DFT results

1. the aqueous cleavage of the In-As bond of InCl2(H2O)-AsH2 (a cluster model of InAs) by HCl, 3 further explicit waters, etchant at 1 mol/L, its parts already together, a path on which the metal first binds the new group: r2SCAN-D4/SMD//B3LYP-D4 (remark: this method missed its lab check; includes the metal's uptake of water; the metal may hold too few waters) G(product complex) − G(separated reactants) at 25 °C -6.5 kJ mol⁻¹
2. adsorbed MoI₄ on Mo(110) with preadsorbed NH at 10.7 per nm², surface cell area 1.12 nm²: optB88-vdW//rev-vdW-DF2 (remark: the same calculation in rev-vdW-DF2 missed its lab check on clean surfaces; the layer rearranges into a higher form than its reference, and a lower one may exist) chemisorption or physisorption energy (negative if bound) -2.72 eV
3. TiN(111) with NH adsorbed at 100% of the lattice positions that the next N atoms would occupy, surface N atom (bonded to 3 Ti, and to Si of the adsorbate; 0.2 Å above the adsorbate-free surface's top heavy atom) beside the adsorbed product of the step N-H* + SiCl4 → N-SiCl3* + HCl, coverage 1.08 × 10¹⁴ cm⁻²: RPBE ΔSCF on r2SCAN+rVV10 geometries (remark: its lab check passed, but had no case like this; an idealized termination; the product may have lower forms) N 1s core-level binding energy relative to EF (calibrated against one experimental peak) 396.82 eV, N 1s CLS relative to the substrate component -0.39 eV
4. wurtzite BeO [P63mc], interstitial Pt, with the pure elements as reservoirs: r2SCAN with HSE06 band edges (remark: a lower state may be missing; not checked against measurements) formation energy with the Fermi level at midgap 11.91 eV, lowest-formation-energy charge state at midgap 0.00 e
5. OH-covered monoclinic HfO₂(1̄11) (2.3 terminal OH nm⁻², 2.3 bridging OH nm⁻²), band of the antisymmetric Hf-O stretch of O bonded to four Hf (mixed with the Hf-O stretch of OH bonded to two Hf; one mode per cell) at the reacting site after the step O-HfCl3* + H2O → O-HfCl2(OH)* + HCl (earlier: HfCl4 binds at O-H and loses Cl as HCl), cell area 1.3 nm²: rev-vdW-DF2 (remark: the product may have lower forms) ⟨d⟩ of the stretching bonds 2.239 Å
6. parallel bilayer of GaSe-type AlS on HfS2 in AbC CaaC stacking, stacking sequence read from the bottom up, capital letters denote anions, lattice-matched by strain: rev-vdW-DF2 (remark: not checked against measurements) energy relative to AbC AbbA stacking 68.42 meV per unit cell, distance from the top atomic plane of the lower layer to the bottom atomic plane of the upper layer 3.594 Å, electrostatic potential difference (vacuum above minus vacuum below) 132.4 mV
7. CH₂ adsorbed on Ru(0001) precovered with 1.3 dmbd per nm², 1.59 nm² cell, dmbd: 2,3-dimethylbutadiene: rev-vdW-DF2 shortest interfacial C–Ru bond, adsorbate C to surface Ru 2.06 Å, shortest interfacial H–Ru bond, adsorbate H to surface Ru 1.81 Å, longest C–H bond in the adsorbed species 1.23 Å
8. amorphous In-Ga-Zn oxide (In:Ga:Zn = 10:1:1), O atom (neighbours Ga at 1.86 Å (which has 4 O), In at 2.18 Å (5 O), In at 2.41 Å (5 O), In at 2.42 Å (6 O); 2.45 Å from the defect) at interstitial H (charge -1; as H on metal; nearest metals In at 1.9 Å, In at 2.1 Å, Ga at 2.3 Å, Ga at 2.6 Å and In at 2.8 Å): LAK ΔSCF on r2SCAN geometries (remark: not checked against measurements; a learned potential made the glass; usually not the lowest form at this charge; without the cell's charged background, about 0.2 eV higher per unit of positive charge) oxygen 1s core-level binding energy minus its mean value in the film without defects 0.36 eV
9. (110) surface of GaP, otherwise clean, reaction AsH3(g) + CH3* → AsH2* + CH4(g) (exchange with a surface group; the molecule's H atom bonds to the surface group's C atom, and the rest of the molecule stays on the surface) at a surface Ga atom, with H bound to one P next to the site, in a cell of 1.25 nm²: RPBE//r2SCAN+rVV10 (remark: not checked against measurements) barrier height ΔE‡ referenced to the adsorbed reactant state 1.13 eV, transition-state energy relative to the separated reactants 1.00 eV, reverse barrier height measured from the adsorbed product state 1.64 eV
10. C-type scandium sesquioxide, Ru substituting for Sc (Ru_Sc), lattice site of multiplicity 8 and Wyckoff letter a, bonded to 6 O, bond lengths averaging 2.12 Å: DD-RSH-CAM (remark: less sure for a partly filled d or f shell; a charge may not be stable; the host's gap may be too wide) trap level Et − Ev (-2/-1) 6.55 eV, trap depth Ec − Et (-2/-1) 0.73 eV, trap level Et − Ev (-3/-2) 6.60 eV, trap depth Ec − Et (-3/-2) 0.68 eV, trap level Et − Ev (-4/-3) 6.74 eV, trap depth Ec − Et (-4/-3) 0.54 eV
11. wurtzite GaN [P63mc], Li on Ga's site next to Mg on Ga's site, in its lowest form at each charge: r2SCAN (remark: the pair may not be bound; not checked against measurements) lowest eigenvalue of the elastic dipole tensor in charge state -3, with the Fermi level at the VBM (positive for lattice expansion) 4.7 eV, intermediate principal value of the elastic dipole tensor (positive = expansive) for charge state -3, Fermi level at the VBM 5.1 eV, elastic dipole tensor, max. principal value (q = -3, EF at VBM, > 0 for expansion) 10.1 eV
12. free-standing SnO₂ in the rutile structure (P42/mnm, (110) slab, thickness = 4 cation layers), 2×1 supercell, 2 NH₃ adsorbed on each surface per 43 Å² cell: one-shot HSE06 on r2SCAN+rVV10 orbitals and geometries (remark: not checked against measurements; sensitive to the arrangement of H) ionization energy shift with respect to the bare film (referenced to the bulk band edge, average of both faces) -2.73 eV
13. the reaction Al(CH3)3* → Al(CH3)2* + CH3* on Al-terminated RuAl(100) precovered with 3.1 (Cp) per nm², 1.61 nm² cell: harmonic transition-state theory on optB88-vdW//rev-vdW-DF2 (remark: the same calculation in rev-vdW-DF2 missed its lab check on clean surfaces' barriers; the barrier may be far too high, as the path may not begin at the reactant's lowest pose) log10 kf(200 °C) in s⁻¹ -7.9, log10 kf(300 °C) in s⁻¹ -4.8, log10 kf(400 °C) in s⁻¹ -2.6, log10 of the reactive sticking probability at 300 °C, assuming no blocking by the layer -15.4
14. interstitial hydrogen in amorphous indium silicon zinc oxide (In:Si:Zn = 3:1:2), mean over samples: HSE06 (relaxed in HSE06) (remark: a learned potential made the glass; not checked against measurements; the RPA puts such levels lower in energy) conduction band minimum minus the (+1/-1) transition level from the lowest formation energy over sites in each charge state (only the hydride included for -1) -0.70 eV
15. hexagonal boron nitride, C-C pair (C_B–C_B), at the measured lattice, charge +1, spin 1/2, about C2v symmetry, nucleus: N with 1 C at 1.39 Å and 2 B at 1.47 to 1.48 Å, 1.39 Å from the atom with the most spin, mean of 2 alike: r2SCAN on HSE06 geometries (remark: in a test radical the isotropic part was over 25% off the all-electron value) ¹⁴N Fermi contact hyperfine constant -2.12 MHz, nitrogen-14 anisotropic hyperfine parameter (A∥ − a)/2 1.63 MHz
16. anatase (titanium(IV) oxide), Y-N pair (Y_Ti–N_O), charge -1, spin 1/2, about C2v symmetry, nucleus: O with 2 Ti at 1.85 to 1.93 Å and 1 Y at 2.14 Å, 2.73 Å from the atom with the most spin, mean of 2 alike: PBEsol on HSE06 geometries (remark: this charge is never the stable one) ¹⁷O hyperfine coupling (Axx + Ayy + Azz)/3 -0.11 MHz, uniaxial hyperfine constant b of the oxygen-17 nucleus (A∥ = a + 2b) 0.69 MHz, eQV_zz/h at the ¹⁷O nucleus -0.27 MHz, net unpaired spin inside the atomic Voronoi polyhedron 0.005 electrons